Computed values

formula; symmetry; case; theory; remark; result
CaAlSiH(101̄0) surface; #156; Ca-terminated, with Si beneath, from the bulk band edges; hybrid DFT (HSE06); -; electron affinity (EA) 1.81 eV
Hf₅Te₄ (hafnium telluride); #87; (110) surface plane, Te-terminated, with Hf beneath; DFT (r2SCAN); -; surface relaxation Δz of the outer Te atoms (relative to the slab center, outward positive) 0.02 Å
alpha-PbO2-type germanium dioxide; -; Vac_Ge center; r2SCAN with HSE06 band edges; further charges may be stable; "(+/0) donor level above the valence band 1.61 eV; (+/0) donor level below the conduction band 2.37 eV; (0/-) acceptor level above the valence band 1.82 eV; (0/-) acceptor level below the conduction band 2.16 eV; (-/2-) double acceptor level above the valence band 2.13 eV; (-/2-) double acceptor level below the conduction band 1.85 eV"
β-silicon nitride; -; Snᵢ migration, q = +2; RPA+ on HSE06's orbitals; this method missed its lab check; migration energy barrier in the [0 0 1] direction 0.08 eV
Na₂PtH₆ (sodium platinum hydride); #225; Li_Na center, in equilibrium with the competing phases the host would decompose into; r2SCAN with HSE06 band edges; further charges may be stable; defect formation energy at the valence band maximum (q = 0) 0.42 eV
MoO(PO₄); #9; (010) surface plane, terminated by 2 O (out of MoO₂), with Mo (out of MoO₂) and O beneath; r2SCAN+U; -; μ_loc (topmost Mo atoms) 0.40 Bohr magnetons
Y₂Sc₂Ir₇Ge₆; #229; random substitutional alloy; DFT (r2SCAN); -; volume per atom 16.5 Å^3/atom
WC-type ruthenium monoboride(101̄0) surface; -; Ru-terminated, with B beneath; DFT (r2SCAN); -; WF 4.69 eV
SrCaSiO4; P21/m; (010) surface, ending in O over SrCaSiO2; DFT (r2SCAN); -; computed E_g(surface) 4.61 eV
Ca4Nb2O9; P21/c; F on O's site, site 4e at 0.17 0.17 0.55, in the growth that favours it most; r2SCAN with HSE06 band edges; further charges may be stable; "defect formation energy at the valence band maximum (q = +1) -3.33 eV; defect formation energy at the valence band maximum (q = 0) 0.94 eV"
Zr₂TiTe₆ (zirconium titanium telluride); #12; (401̄) surface plane, Te-terminated, with Te, Zr, Te and Zr beneath; r2SCAN+rVV10; -; WF 5.28 eV
diamond cubic silicon; #227; Vac_Si-Zn_Si pair; hybrid DFT (HSE06); another spin is within 0.1 eV; M_tot (q = -2) 2 Bohr magnetons